{"formula": "a free-standing (001) film of 6 cation layers cut from polar orthorhombic (Pca21) Hf0.5Zr0.5O2", "case": "polar axis c, Hf and Zr in alternate planes, with 1 NH3 taken up on each face per 26 Å² cell, faces named by its polarization as cut", "xc": "r²SCAN on r²SCAN+rVV10 geometries", "remark": "not checked against measurements; the film left that phase as it relaxed, and what it became depends on the search; sensitive to the arrangement of H", "vacuum level of the positively polarized surface relative to the negatively polarized surface [eV]": 0.02}
{"formula": "a free-standing (111) film of 2 cation layers cut from polar orthorhombic (Pca21) ZrO2", "case": "polar axis c, with 4 H2O taken up on each face per 46 Å² cell", "xc": "PBEsol on r²SCAN+rVV10 geometries", "remark": "not checked against measurements; some molecules are loosely bound and turn easily; sensitive to the arrangement of H", "vacuum level of the positively polarized surface relative to the negatively polarized surface [eV]": -0.22}
{"formula": "substrate-free HfO2 film with a thickness of 12 cation layers, cut parallel to the (001) plane of the polar Pca21 crystal", "case": "P ∥ c, 2 H2O(ads) per face and 1 H⁺ transferred (+ face → − face) per 26 Å² cell", "xc": "LDA on r²SCAN+rVV10 geometries", "remark": "not checked against measurements; sensitive to the arrangement of H", "vacuum level of the positively polarized surface relative to the negatively polarized surface [eV]": 1.11}